First-principles data

With ωB97M-V//ωB97X-D3(BJ), we obtain for gaseous RuH(PF3) (name: hydrido(trifluorophosphine)ruthenium) a ground-state spin multiplicity (2S + 1) of 2.
With r²SCAN + a Boltzmann size-effect model, we obtain for YCo2Si2 (space group I4/mmm) ((100) top surface, current along [010], single crystal with fully diffuse surfaces) (remark: not checked against measurements; its bulk resistivity comes from a calculation that missed its lab check) a film resistivity ρ at t = 5 nm, T = 295 K of 33.7 μΩ-cm, a film resistivity ρ at t = 10 nm, T = 295 K of 25.5 μΩ-cm and a film resistivity ρ at t = 20 nm, T = 295 K of 20.9 μΩ-cm.
With RPBE//rev-vdW-DF2, we obtain for the dissociation of an adsorbed C6 chain into 2 adsorbed CCC fragments on the Ir(111) surface (chain-C6: a chain of bare carbon atoms) (remark: not checked against measurements) a reaction energy with each species adsorbed separately of 0.97 eV.
With LAK, we obtain for BLiPt3 (space group P-62m, #189) (r2SCAN structure) a mean Fermi velocity v_F of 7.39 ×10⁵ m/s.
Calculations on wurtzite AlN co-doped with Be (8.33% of cation sites) and Ge (8.33% of cation sites) (stress-free, one quasi-random Al40Be4Ge4N48 cell) with GGA-PBEsol (remark: not checked against measurements) yield a lattice constant a of 3.095 Å and a lattice parameter c of 4.960 Å.
Calculations on N_Pt in PtSi(011) (Si-terminated, site depth 4.0 Å) (axes b < a < c, N relaxes off the site) with rev-vdW-DF2 yield a z(N) − z(top atoms of clean surface) of -4.58 Å, a distance of N from the ideal lattice position of 1.15 Å, a r(N–nearest Si) of 1.73 Å, a Bader net atomic charge Q(N) of -2.17 e and a max. host atom displacement of 0.40 Å.
With PBE0-D3(BJ)/SMD//B3LYP-D4, we obtain for the aqueous oxidation of the Si-Si bond of Si(SiH3)F2-SiH3 (a cluster model of silicon) by H2O2 with F⁻ (3 further explicit waters, etchant at 1 mol/L, its parts already together, multistep oxidation) (remark: this method missed its lab check) a free energy of activation ΔG_act (25 °C, max. rise from reactants or any prior minimum, even off-path) of 34.2 kJ/mol and a lg(k/s⁻¹) per bond from Eyring theory at 25 °C and c(preassociated etchant) = 1 mol/L of 6.8.
With r²SCAN+rVV10, we obtain for Cr adatom on free-standing h-BN monolayer containing a four-atom nanopore (one N and its three nearest neighbours) with O in place of its 6 rim atoms (at the transition state for passing through) a sheet distortion energy (E_dist) of 0.09 eV.
With ωB97M-V//ωB97X-D3(BJ), we obtain for the gas-phase DEA pathway of AlCl(SH) with AlCl⁻ as the ionic fragment and SH as the neutral fragment (remark: not checked against measurements) a thermochemical onset at 0 K of 1.83 eV.
Calculations on the band of the O-H stretch of weakly hydrogen-bonded OH bonded to Si (one mode per cell) on amorphous SiO2 with a surface OH density of 4.1 nm⁻² (1.5 nm² cell) with rev-vdW-DF2 (remark: such values missed their lab check in r2SCAN+rVV10; one small patch, and a learned potential made the glass) yield a ν̃_harm of 3609 cm-1.
Calculations on a C atom (in C2H7N, which has no bond to the surface; bonded to 3 H and N; one of 2 alike) of reacted Sn(NMe2)4 (split into C6H20N3Sn (with H2 from the slab, with no bond to the surface) and C2H7N (with H from the slab, with no bond to the surface)) on TiN(111) covered by 2/3 ML O + 1/3 ML OH, both on the N sites that continue the bulk lattice (coverage 1.08 per nm²) with RPBE ΔSCF on r²SCAN+rVV10 geometries (remark: its lab check passed, but had no case like this; an idealized termination; other products may be lower; the hole is probably overscreened in this small cell) yield a C 1s core-level binding energy relative to E_F (calibrated against one experimental peak) of 286.21 eV.
With LAK ΔSCF on r²SCAN geometries, we obtain for an In atom (neighbours O at 2.08, 2.09, 2.23 and 2.37 Å; H at 1.73 Å; nearest metal Zn at 2.87 Å; 1.73 Å from the defect) at an O vacancy holding two H (charge 0; as two H on metals; the missing O was bonded to 1 In and 3 Zn; nearest metals Zn at 1.8 Å, In at 2.1 Å, Zn at 2.1 Å, Zn at 2.6 Å and Zn at 3.5 Å) in amorphous In-Ga-Zn oxide (In:Ga:Zn = 1:1:2) (remark: not checked against measurements; a learned potential made the glass) an In 3d XPS binding energy shift vs. the mean over In atoms in the defect-free film of 0.13 eV.
Calculations on silicon-on-nickel-site plus nickel monovacancy pair in NiSi (space group Pnma, #62) with r2SCAN meta-GGA (remark: not checked against measurements; a lower path may exist) yield a migration volume ΔV_m along [010] of 6.4 Å3, an effective attempt frequency ν* from the Vineyard formula, b direction of 21 THz and a magnitude of the imaginary frequency at the saddle point along b of 4.0 THz.
Calculations on the H–H complex (H_i–H_i) in MgO (space group Fm-3m, #225) (in its lowest form at each charge) with DD-r²SCAN (remark: the pair may not be bound; not checked against measurements) yield a defect relaxation volume in charge state -2 at E_F = E_VBM of 23.0 Å3, a V_rel (q = -2, E_F = CBM) of 2.3 Å3, a lower bound over defect orientations of the formation energy change per unit tensile biaxial strain in the (001) plane, charge -2, Fermi level at VBM of -433 meV/%, a maximum dE_f/dε over defect orientations for biaxial tensile strain in the (001) plane, q = -2, E_F at the VBM of -330 meV/%, a strain derivative of the defect formation energy for uniaxial stress along [110] (tensile strain positive), charge state -2, E_F at the VBM, minimum over defect orientations of -206 meV/% and a max. dE_f/dε over orientations (uniaxial stress ∥ [110], tensile ε > 0, q = -2, E_F = E_VBM) of -155 meV/%.
With r²SCAN ΔSCF on r²SCAN+rVV10 geometries, we obtain for a C atom (in C2H6Ga; bonded to 3 H and Ga; one of 2 alike) of reacted GaMe3 (split into C2H6Ga (on O) and CH3 (on Mo)) on p(2×1)-O/Mo(110) (0.5 ML, threefold hollow) (coverage 0.89 per nm²) (remark: not checked against measurements; other products may be lower) a C 1s core-electron binding energy shift (ΔCEBE) from C attached to 3 H and one Ga in gaseous Me3Ga, with the substrate's pre-adsorption work function φ added of -0.58 eV, an initial-state part of the C 1s shift (relative to C bonded to 3 H and Ga in gaseous GaMe3, after adding the adsorbate-free surface's work function) of 1.26 eV and a final-state (screening) part of the C 1s shift (relative to C bonded to 3 H and Ga in gaseous GaMe3, after adding the adsorbate-free surface's work function) of -1.84 eV.
With LAK on r²SCAN geometries, we obtain for an O atom (of a hydroxyl; neighbours Zn at 1.96 Å (which has 5 O), Zn at 2.10 Å (4 O), In at 2.25 Å (5 O); H at 0.978 Å; 0.98 Å from the defect) at interstitial H (charge -1; as a hydroxyl; nearest metals Zn at 2.4 Å, In at 2.6 Å, In at 2.6 Å, Zn at 2.8 Å and In at 3.2 Å) in amorphous InGaZnO4 (a-InGaZnO4) (remark: such values missed their lab check; a learned potential made the glass; it may ionize in a larger cell; metals trap two of the electrons, and in HSE06 such forms are almost never as stable as charge +1; includes a lasting rearrangement of the glass) a NQCC C_Q for ¹⁷O of -5.73 MHz and a quadrupolar asymmetry parameter η_Q of 0.28.
Calculations on hcp Ti(0001) capped with CsCl-type RuAl(110) (listed from the bottom up, matched at 10:6 surface cells, strained by up to 0.8%, each crystal's close-packed rows turned from the last one's by 19°) with r2SCAN meta-GGA (remark: an idealized interface) yield an interface plane spacing, Ti (lower) / RuAl (upper) of 2.28 Å, a shortest Ti-Al distance between the lower Ti and the upper RuAl of 2.62 Å and a shortest Ti-Ru distance between the lower Ti and the upper RuAl of 2.32 Å.
With r²SCAN ΔSCF, we obtain for Ti at the B position (TiB) in BN (space group F-43m, #216) (charge +1, atom: N with 4 B at 1.57 Å, 3.0 Å from the defect) (remark: such values missed their lab check) a N 1s binding energy shift with respect to the pristine bulk of 0.69 eV, an initial-state term of ΔE_B(N 1s) (defective minus perfect crystal) of 0.76 eV and a final-state relaxation contribution to the N 1s BE shift from the perfect-lattice value of -0.07 eV.
With RPBE, we obtain for AlRu (space group Pm-3m, #221) (under a constant hydrostatic pressure of 4 GPa, in shear on (110) along [001], other stresses relaxed, stress and strain counted from the hydrostatic state) (remark: not checked against measurements; in r2SCAN an instability sets in before the peak) a theoretical shear strength at the first true-stress peak of 17.5 GPa and an engineering shear strain γ_m corresponding to the stress maximum of 22.7 %.
With r2SCAN meta-GGA, we obtain for a Zn atom (bonded to 4 O; 2.44 Å from the defect) at interstitial H (charge -1; as a hydroxyl; nearest metals Zn at 2.4 Å, Zn at 2.4 Å, Zn at 2.4 Å, Ga at 2.9 Å and Zn at 2.9 Å) in amorphous Ga-Zn oxide (Ga:Zn = 1:5) (remark: not checked against measurements; a learned potential made the glass; metals trap two of the electrons, and in HSE06 such forms are almost never as stable as charge +1; without the cell's charged background, about 0.2 eV higher per unit of positive charge; with the core hole its sign may differ) an initial-state zinc 1s core-electron binding energy minus its mean value in the film without defects of 0.37 eV and a defect-induced initial-state shift in the Zn 1s binding energy of the same atom of 0.52 eV.
With B2GP-PLYP-D3(BJ)//ωB97X-D3(BJ), we obtain for I atom loss from gaseous SeI3 to form SeI2 (remark: not checked against measurements) a bond cleavage energy at 0 K of 0.39 eV.
Calculations on Au3K2 (space group Immm, #71) (r2SCAN structure, axes a < b < c) with r²SCAN + Boltzmann transport with a constant mean free path (remark: this method missed its lab check; a component's sign depends on the scattering that is assumed; so anisotropic that a polycrystal's value can lie far from the mean) yield a weak-field ordinary Hall coefficient at 295 K with the magnetic field along the a axis of -5.27 ×10⁻¹⁰ m³/C, an ordinary low-field Hall coefficient R_H for B ∥ b at 295 K (negative for electrons) of -6.14 ×10⁻¹⁰ m³/C, an ordinary weak-field Hall coefficient at 295 K with the field along the c axis (negative for electron-like carriers) of 0.286 ×10⁻¹⁰ m³/C and an orientationally averaged weak-field ordinary Hall coefficient at 295 K of -3.71 ×10⁻¹⁰ m³/C.
With ωB97M-V//ωB97X-D3(BJ), we obtain for I atom elimination from GeI4 upon gas-phase electron capture to leave the GeI3⁻ anion (remark: not checked against measurements) a thermochemical onset at 0 K of -1.61 eV.
Calculations on the reaction SiHCl3(g) + H* → SiHCl2* + HCl(g) (exchange with a surface group; the two bonds swap partners) at a surface Ge atom next to Si on H-terminated Si(001)-(2×1) (2.36 nm² cell) with ωB97M-V//r²SCAN+rVV10 (remark: not checked against measurements) yield an activation barrier from the adsorbed state of 1.97 eV, a ΔE‡ measured from the infinitely separated reactants of 1.62 eV, a barrier for the back reaction of the adsorbed products of 1.41 eV and an overall energy barrier including desorption (largest rise from any state to a later one) of 1.97 eV.
With CCSD(T)//ωB97X-D3(BJ), we obtain for dissociative electron capture by Mg(SH)2 in the gas phase giving Mg(SH) + SH⁻ (remark: not checked against measurements) a thermochemical onset at 0 K of 1.33 eV.
Calculations on an oxygen vacancy located in the (100) 180° domain wall of tetragonal BaTiO3 (with a and b clamped to SrTiO3, charge +2, defect at (0.5, 0, 0.5) of the non-polar parent's cell, one defect per 65 Å² of wall, wall moving held flat) with r²SCAN+rVV10 (remark: not checked against measurements) yield a DW migration barrier, defect-free, same wall area of 0.296 eV.
With optB88-vdW//rev-vdW-DF2, we obtain for SiCH3* → CH3* + Si* on the Co/Si-terminated CoSi(100) surface (remark: the same calculation in rev-vdW-DF2 missed its lab check) an energy barrier for the surface reaction from the adsorbed initial state of 0.88 eV.
With r2SCAN meta-GGA, we obtain for tetragonal (P42/nmc) Hf0.5Zr0.5O2 with Ba on 9.38% of the cation sites and compensating vacancies on 4.69% of the O sites (stress-free, one quasi-random Zr15Hf14Ba3O61 cell) (remark: the same calculation in r2SCAN+rVV10 missed its lab check; the tetragonal cell is distorted, and is tetragonal only on average) a mean static relative permittivity at constant strain of 33.1, a minimum principal static dielectric constant (clamped, constant strain) of 25.3, a middle eigenvalue of the static dielectric tensor at fixed strain of 32.1 and a largest principal static relative permittivity ε^S of 42.0.
With ωB97M-V//PBE0-D3(BJ), we obtain for the gas-phase reaction TaCl5(PMe3) → TaCl5 + PMe3 (remark: not checked against measurements) a bond dissociation energy at 298 K (as an enthalpy) of 132.8 kJ/mol, a G(products) − G(reactants) at 298 K and 1 bar of 86 kJ/mol, a G(products) − G(reactants) at 500 K and 1 bar of 52 kJ/mol and a G(products) − G(reactants) at 700 K and 1 bar of 20 kJ/mol.
With transition-state theory on r²SCAN+rVV10 with PBEsol's prefactor, we obtain for a single Rh adatom at a B-type step on Rh(111) with Si in every other edge site (remark: this method missed its lab check on barriers; the slab's magnetism may be an artefact; the added element's arrangement is assumed) a terrace diffusion hop rate per path at 25 °C of 1.5e+09 s⁻¹, a terrace diffusion hop rate per path at 100 °C of 6.4e+09 s⁻¹, a terrace diffusion hop rate per path at 250 °C of 3.4e+10 s⁻¹ and a terrace diffusion hop rate per path at 400 °C of 8.7e+10 s⁻¹.
With B2GP-PLYP-D3(BJ)//ωB97X-D3(BJ), we obtain for the gas-phase dissociative electron attachment e⁻ + SnS2 → SnS + S⁻ (remark: not checked against measurements) a thermochemical onset at 0 K of 0.29 eV.
Calculations on substitutional Pt on the Te site in freestanding 2H-MoTe2 monolayer with rev-vdW-DF2 (remark: such values missed their lab check) yield a (-/2-) defect level above the top of the valence band of 1.75 eV, a (-/2-) defect level below the bottom of the conduction band of -0.64 eV and an absolute (-1/-2) transition level (vacuum level = 0) of -3.33 eV.